DFT results

## intermetallic W2IrPt (P4/mmm, No. 123)
r2SCAN+SOC results
average DOS within approximately ±0.2 eV of the Fermi level: 0.528 states/eV per atom
mean carrier speed at the Fermi energy: 4.859 10⁵ m/s
E − E(Pmm2): 42.55 meV per atom

## Hf2GaC (R-3m), -0.75% uniaxial strain along [11-20]
LDA results
average DOS within approximately ±0.2 eV of the Fermi level: 0.289 states/eV per atom
mean carrier speed at the Fermi energy: 6.167 10⁵ m/s